DFT (r2SCAN) run on Ga2 Ru1 Sr1 in R-3m, rhombohedral finished: V_zz(Sr) = -3.49 ×10²¹ V/m², asymmetry parameter η of the Sr EFG tensor = 0.00, abs(C_Q) for Sr = 25.8 MHz, maximum strontium nuclear quadrupole resonance (NQR) frequency = 4.30 MHz, V_zz(Ru) = 2.39 ×10²¹ V/m², asymmetry parameter η of the Ru EFG tensor = 0.00
DFT (r2SCAN) run on Mo1 Sn1 Ti2 in Cmcm, orthorhombic finished: V_zz(Ti) = -3.16 ×10²¹ V/m², asymmetry parameter η of the Ti EFG tensor = 0.84, abs(C_Q) for Ti = 18.9 MHz, maximum titanium nuclear quadrupole resonance (NQR) frequency = 3.74 MHz, V_zz(Mo) = 4.64 ×10²¹ V/m², asymmetry parameter η of the Mo EFG tensor = 0.33
r2SCAN+rVV10 run on La4 Sb2 Si1 in I-42d, tetragonal finished: V_zz(La) = -6.91 ×10²¹ V/m², asymmetry parameter η of the La EFG tensor = 0.87, abs(C_Q) for La = 34.4 MHz, maximum lanthanum nuclear quadrupole resonance (NQR) frequency = 6.79 MHz, V_zz(Si) = 2.10 ×10²¹ V/m², asymmetry parameter η of the Si EFG tensor = 0.00
DFT (r2SCAN) run on S4 Sb1 Sc5 in Immm, orthorhombic finished: V_zz(Sb) = -7.19 ×10²¹ V/m², asymmetry parameter η of the Sb EFG tensor = 0.45, abs(C_Q) for Sb = 94.4 MHz, maximum antimony nuclear quadrupole resonance (NQR) frequency = 27.3 MHz
DFT (r2SCAN) run on Cu3 Ni1 Y2 in Pmm2, orthorhombic finished: V_zz(Ni) = 3.38 ×10²¹ V/m², asymmetry parameter η of the Ni EFG tensor = 0.18, abs(C_Q) for Ni = 13.2 MHz, maximum nickel nuclear quadrupole resonance (NQR) frequency = 6.66 MHz
r2SCAN+U run on Ag1 Co2 Cu1 F8 in Cmmm, orthorhombic finished: V_zz(Ag) = 13.1 ×10²¹ V/m², asymmetry parameter η of the Ag EFG tensor = 0.07, V_zz(Cu) = -15.6 ×10²¹ V/m², asymmetry parameter η of the Cu EFG tensor = 0.05, abs(C_Q) for Cu = 82.9 MHz, maximum copper nuclear quadrupole resonance (NQR) frequency = 41.5 MHz
DFT (r2SCAN) run on Ca2 Pd5 Sc1 Zn2 in P4/mbm, tetragonal finished: V_zz(Ca) = -0.97 ×10²¹ V/m², asymmetry parameter η of the Ca EFG tensor = 0.56, abs(C_Q) for Ca = 0.955 MHz, maximum calcium nuclear quadrupole resonance (NQR) frequency = 0.198 MHz, V_zz(Sc) = -2.67 ×10²¹ V/m², asymmetry parameter η of the Sc EFG tensor = 0.00
DFT (r2SCAN) run on Cr6 La1 S8 in R-3, rhombohedral finished: V_zz(La) = -11.7 ×10²¹ V/m², asymmetry parameter η of the La EFG tensor = 0.08, abs(C_Q) for La = 58.2 MHz, maximum lanthanum nuclear quadrupole resonance (NQR) frequency = 12.5 MHz, V_zz(Cr) = -2.43 ×10²¹ V/m², asymmetry parameter η of the Cr EFG tensor = 0.24
DFT (r2SCAN) run on Au2 Mn2 Pd3 in C2/m, monoclinic finished: V_zz(Mn) = 1.02 ×10²¹ V/m², asymmetry parameter η of the Mn EFG tensor = 0.64, abs(C_Q) for Mn = 8.14 MHz, maximum manganese nuclear quadrupole resonance (NQR) frequency = 2.29 MHz
DFT (r2SCAN) run on Ag3 Al1 in Imm2, orthorhombic finished: V_zz(Al) = -0.47 ×10²¹ V/m², asymmetry parameter η of the Al EFG tensor = 0.29, abs(C_Q) for Al = 1.67 MHz, maximum aluminum nuclear quadrupole resonance (NQR) frequency = 0.492 MHz
DFT (r2SCAN) run on Cl1 Cs1 N1 O4 Tc1 in P212121, orthorhombic finished: V_zz(Cl) = 17.9 ×10²¹ V/m², asymmetry parameter η of the Cl EFG tensor = 0.02, abs(C_Q) for Cl = 35.3 MHz, maximum chlorine nuclear quadrupole resonance (NQR) frequency = 17.7 MHz
DFT (r2SCAN) run on K3 Nb8 O21 in P63/mcm, hexagonal finished: V_zz(K) = 1.14 ×10²¹ V/m², asymmetry parameter η of the K EFG tensor = 0.91, abs(C_Q) for K = 1.67 MHz, maximum potassium nuclear quadrupole resonance (NQR) frequency = 0.943 MHz
DFT (r2SCAN) run on Al1 Ba2 Ge2 Sr1 in Ibam, orthorhombic finished: V_zz(Ba) = -11.6 ×10²¹ V/m², asymmetry parameter η of the Ba EFG tensor = 0.05, abs(C_Q) for Ba = 66.1 MHz, maximum barium nuclear quadrupole resonance (NQR) frequency = 33.1 MHz, V_zz(Sr) = -5.30 ×10²¹ V/m², asymmetry parameter η of the Sr EFG tensor = 0.47
DFT (r2SCAN) run on F15 Pr1 Zr3 in R3m, rhombohedral finished: V_zz(Zr) = 9.59 ×10²¹ V/m², asymmetry parameter η of the Zr EFG tensor = 0.88, abs(C_Q) for Zr = 40.8 MHz, maximum zirconium nuclear quadrupole resonance (NQR) frequency = 11.0 MHz
r2SCAN+U run on Co1 Mg6 Ni1 O8 in P4/mmm, tetragonal finished: V_zz(Ni) = -1.09 ×10²¹ V/m², asymmetry parameter η of the Ni EFG tensor = 0.03, abs(C_Q) for Ni = 4.27 MHz, maximum nickel nuclear quadrupole resonance (NQR) frequency = 2.13 MHz, V_zz(Co) = 10.8 ×10²¹ V/m², asymmetry parameter η of the Co EFG tensor = 0.10
DFT (r2SCAN) run on Ag2 F2 Hg1 S1 in Cmcm, orthorhombic finished: V_zz(Ag) = -16.0 ×10²¹ V/m², asymmetry parameter η of the Ag EFG tensor = 0.90, V_zz(S) = -4.45 ×10²¹ V/m², asymmetry parameter η of the S EFG tensor = 0.46, abs(C_Q) for S = 7.46 MHz, maximum sulfur nuclear quadrupole resonance (NQR) frequency = 3.86 MHz
DFT (r2SCAN) run on C1 La1 Mo1 Si2 W1 in Pmmm, orthorhombic finished: V_zz(Mo) = 16.0 ×10²¹ V/m², asymmetry parameter η of the Mo EFG tensor = 0.44, abs(C_Q) for Mo = 8.49 MHz, maximum molybdenum nuclear quadrupole resonance (NQR) frequency = 2.46 MHz, V_zz(Si) = 1.95 ×10²¹ V/m², asymmetry parameter η of the Si EFG tensor = 0.09
DFT (r2SCAN) run on Ag2 Au3 Cu3 in Immm, orthorhombic finished: V_zz(Ag) = 1.25 ×10²¹ V/m², asymmetry parameter η of the Ag EFG tensor = 0.72
DFT (r2SCAN) run on C1 La2 Ni1 Pt1 in P4/mmm, tetragonal finished: V_zz(La) = -28.0 ×10²¹ V/m², asymmetry parameter η of the La EFG tensor = 0.29, abs(C_Q) for La = 139 MHz, maximum lanthanum nuclear quadrupole resonance (NQR) frequency = 29.6 MHz, V_zz(Ni) = -6.25 ×10²¹ V/m², asymmetry parameter η of the Ni EFG tensor = 0.00
DFT (r2SCAN) run on Ti2TaGaC2 in P63/mmc finished: V_zz(Ti) = 1.98 ×10²¹ V/m², asymmetry parameter η of the Ti EFG tensor = 0.00, abs(C_Q) for Ti = 11.8 MHz, maximum titanium nuclear quadrupole resonance (NQR) frequency = 2.53 MHz, V_zz(Ta) = -5.78 ×10²¹ V/m², asymmetry parameter η of the Ta EFG tensor = 0.00
DFT (r2SCAN) run on La3 Ni3 Ru1 in C2/m, monoclinic finished: V_zz(Ru) = -1.17 ×10²¹ V/m², asymmetry parameter η of the Ru EFG tensor = 0.43, abs(C_Q) for Ru = 13.0 MHz, maximum ruthenium nuclear quadrupole resonance (NQR) frequency = 3.77 MHz
DFT (r2SCAN) run on Au1 Sn4 Zn2 in R-3m, rhombohedral finished: V_zz(Zn) = -2.93 ×10²¹ V/m², asymmetry parameter η of the Zn EFG tensor = 0.00, abs(C_Q) for Zn = 8.64 MHz, maximum zinc nuclear quadrupole resonance (NQR) frequency = 2.59 MHz
DFT (r2SCAN) run on Ge1 Ru2 Si1 Y1 in I4mm, tetragonal finished: V_zz(Ge) = 4.51 ×10²¹ V/m², asymmetry parameter η of the Ge EFG tensor = 0.00, abs(C_Q) for Ge = 21.4 MHz, maximum germanium nuclear quadrupole resonance (NQR) frequency = 3.57 MHz, V_zz(Si) = 3.34 ×10²¹ V/m², asymmetry parameter η of the Si EFG tensor = 0.00
DFT (r2SCAN) run on Au4 Ga1 Sb1 Sn2 in P2/m, monoclinic finished: V_zz(Ga) = -3.68 ×10²¹ V/m², asymmetry parameter η of the Ga EFG tensor = 0.54, abs(C_Q) for Ga = 15.2 MHz, maximum gallium nuclear quadrupole resonance (NQR) frequency = 7.98 MHz, V_zz(Sb) = 4.43 ×10²¹ V/m², asymmetry parameter η of the Sb EFG tensor = 0.65